| Crystal | Space group | Method | Result | experiment |
|---|---|---|---|---|
| Ga3Os | P42/mnm | DFT (r2SCAN) | density 9.29 g/cm³; energy above competing phases -146 meV/atom; cohesive energy 4.43 eV/atom | - |
| YPt5Ga2 | I4/mmm | DFT (r2SCAN) | density 15.65 g/cm³; cohesive energy 5.65 eV/atom; states at Fermi level 0.21 per eV per atom | - |
| Ba2Zn | I4/mmm | optB86b-vdW | density 4.60 g/cm³; energy above competing phases -11 meV/atom; states at Fermi level 1.15 per eV per atom | - |
| Al2Ba2NaH11 | I4/mmm | DFT (r2SCAN) | density 2.72 g/cm³; energy above competing phases 26 meV/atom; cohesive energy 2.77 eV/atom | - |
| PbLiRbO3 | Cmcm | r2SCAN+rVV10 | density 6.24 g/cm³; energy above competing phases 45 meV/atom; cohesive energy 3.80 eV/atom | - |
| Fe4CoZnO8 | F-43m | r2SCAN+U | density 5.23 g/cm³; energy above competing phases 6 meV/atom | - |
| Sr4OCl6 (strontium oxide chloride) | P63mc | DFT (r2SCAN) | density 3.41 g/cm³; energy above competing phases -50 meV/atom; cohesive energy 4.55 eV/atom | density = 3.47 g/cm³ (hexagonal, X-ray density) |
| GeV2O6 | P-1 | r2SCAN+U | density 4.83 g/cm³; energy above competing phases 58 meV/atom | - |
| Pd2LaGeSb | P4/nmm | DFT (r2SCAN) | density 8.60 g/cm³; energy above competing phases -28 meV/atom; cohesive energy 4.67 eV/atom; states at Fermi level 0.38 per eV per atom | - |
| NaScTe2 | R-3m | DFT (r2SCAN) | density 4.63 g/cm³; energy above competing phases -90 meV/atom; cohesive energy 3.83 eV/atom | - |
| NaYO2 | C2/c | DFT (r2SCAN) | density 4.40 g/cm³; energy above competing phases -126 meV/atom; cohesive energy 5.77 eV/atom | - |
| AgAsSe | Pbcn | DFT (r2SCAN) | density 5.70 g/cm³; energy above competing phases 22 meV/atom; cohesive energy 2.85 eV/atom | - |
| α-tin(II) sulfide | Pnma | r2SCAN+rVV10 | density 5.10 g/cm³; energy above competing phases -87 meV/atom; cohesive energy 3.79 eV/atom | density = 5.08 g/cm³ (orthorhombic), cohesive energy = 682 kJ/mol (heats of formation) |
| Mg9Si5 | P63/m | DFT (r2SCAN) | density 2.20 g/cm³; energy above competing phases 70 meV/atom; cohesive energy 2.89 eV/atom | - |
| Pt3Cs2S4 | Fmmm | DFT (r2SCAN) | density 6.59 g/cm³; energy above competing phases -29 meV/atom; cohesive energy 4.25 eV/atom | - |
| InGd3O6 | Ia-3 | DFT (r2SCAN) | density 7.50 g/cm³; energy above competing phases 43 meV/atom; cohesive energy 6.36 eV/atom | - |